HfTi3Se8 (space group C2/m) | GFN1-xTB (tight binding) (remark: doubtful: it relaxed to a cell whose proportions differ from the given one's by over 8%) | elastic Debye temperature θD: 304.9 K
AgMgY2 (space group Amm2) | PET-OMat-S (machine-learned potential) | elastic Debye temperature θD: 190.2 K
LiTaTe2 (space group P63/mmc) | WC | elastic Debye temperature θD: 253.2 K
LaLiSe2 (space group R-3m) | DFT-r2SCAN | elastic Debye temperature θD: 224.6 K
CaF6Mn (space group P312) | PET-OMat-S+D3(BJ) (machine-learned potential) | elastic Debye temperature θD: 357.7 K
Ba4CaO5 (space group I4/m) | DFT-PBEsol | elastic Debye temperature θD: 324.6 K
IrTaTi2 (space group P42/mmc) | PET-MAD-S 1.6 (machine-learned potential) | elastic Debye temperature θD: 305.0 K
ordered K1.5Rb1.5H2Br (space group C2) | HISS | elastic Debye temperature θD: 180.0 K
Cs2MnF4 (cesium tetrafluoromanganate(II)) (space group I4/mmm) | DFT-HSE06 | elastic Debye temperature θD: 215.9 K
CFSr (space group C2/m) | DFT (LDA) | elastic Debye temperature θD: 341.4 K
Nb6Mo5Ni (space group Immm) | DFT-PBEsol | elastic Debye temperature θD: 403.4 K
ordered In0.8Al0.2Sb (space group Cm) | PET-OMat-S (machine-learned potential) | elastic Debye temperature θD: 194.8 K